DFT results

## SrFe2S6 (strontium iron sulfide) in P-31m
LDA results
D(E) averaged from about 0.2 eV below to about 0.2 eV above EF: 0.459 states/eV per atom

## ordered Ba0.25Sr0.75S in P4/mmm
MS0 results
me*: 0.46 m_e

## AlHgSSb in R3m
PET-OMat-S (machine-learned potential) results
K0: 43 GPa

## LiVSe2 in R3m, -0.75% biaxial strain in the (0001) plane
mBJ results
remark: doubtful
hole effective mass mh* harmonically averaged over directions: 1.467 m_e